compound	case	functional	remark	lattice part of the thermal conductivity at 300 K with 1 × 10²¹ defects per cm³ [W/m·K]
4H-SiC	W$_{\mathrm{Si}}$ defect, 4H structure, k site of the Si sublattice, charge state 0, 2S = 2, directional average	PBEsol (partly with r²SCAN force constants) + T-matrix and Boltzmann transport	the same calculation in r2SCAN missed its lab check; leaves out scattering by the defect's spin or reorientation; rough, as it's largely extrapolated to long waves; from a small supercell, whose images affect the defect strongly	34.5